Simulation summary

| compound | symmetry | theory | remark | result |
|---|---|---|---|---|
| Fe₃CrO₆ | R32 | r2SCAN+U | - | calculated band gap Eg 1.89 eV |
| Ti₂As | I4/mmm | r2SCAN | - | K0 144 GPa |
| HoZrS₂ | P6₃/mmc | PBE | 4f levels left out | calculated band gap Eg 0.00 eV |
| K2Cu3Cl2F6 | R-3m | r2SCAN+rVV10 | - | largest atom-resolved magnetic moment 0.76 μB |